When B6Mn3Ni12Rh8 (Fm-3m, no. 225) is calculated with r²SCAN, the density is 9.25 g/cm³, the E_hull (compound itself excluded from the hull) is 24 meV per atom, the cohesion energy is 5.32 eV/atom and the DOS at E_F is 0.91 per eV per atom.

We ran HSE06 on Li2GaAlTe4 (I-4) and found that its calculated bandgap is 2.52 eV.